DFT results

compound	case	method	remark	¹⁷O QCC (C_Q) [MHz]
a-InGaZnO₄ model prepared by cooling at 3 K/ps	O atom (bonded to 1 In, 1 Ga and 1 Zn at 1.82 to 2.15 Å), defect-free, quenched sample 8	r²SCAN with semicore states	such values missed their lab check; a learned potential made the glass	5.06